Calculated properties

According to DFT-PBEsol, Ti3NiSi8 in No. 65 (on the lattice of Co3NiSi8) has a calculated band gap of 0.00 eV.
According to PET-OMat-S+D3(BJ) (machine-learned potential), Cd2HgSe3 in No. 156 has a C44 of 11.60 GPa, a Hill-averaged Poisson ratio of 0.372, a polycrystalline P-wave velocity of 3.249 km/s, a v_t (polycrystal) of 1.465 km/s and a Debye temperature from elastic constants of 160.2 K.
According to r2SCAN+rVV10, SnTiSSe3 in No. 156 (remark: doubtful: it includes the strain energy of another functional's geometry) has a ΔH_f of -0.89 eV per atom.
According to DFT-PBEsol, LiMo2O4 in No. 227 has an a-axis length of 8.285 angstrom, a density of 6.141 g/cm³ and an avg. NN distance r_NN of 1.876 angstrom.
At the hybrid DFT (HSE06) level, Na2PtO2 in No. 71 (+1.5% uniaxial strain along [001], other dimensions held) (remark: doubtful: the k-points may have missed a band edge, or a crossing of bands) shows a calculated band gap of 3.14 eV.
According to DFT-PBE, 6H-carborundum in No. 186 has an a-axis length of 3.094 angstrom, a c-axis length of 15.18 angstrom, a density of 3.173 g/cm³ and an avg. NN distance r_NN of 1.895 angstrom. Experiment gives SiC (P63mc) a = 3.081, c = 15.117 Å (hexagonal, 300 K) and a density of 3.21 g/cm³ (6H, calculated from cell, X-ray).
At the PBE+rVV10L level, silver metagermanate (Ag2GeO3) in No. 59 (remark: doubtful) shows a DOS within ~0.4 eV of E_F of 0.112 states/eV per atom.
According to DFT-PBE, gallium monophosphide (GaP) in No. 205 has a ΔH_f of -0.25 eV per atom. As measured, GaP (sphalerite, F-43m) has a formation enthalpy of -24.4 kcal/mol (298 K, dissociation pressure).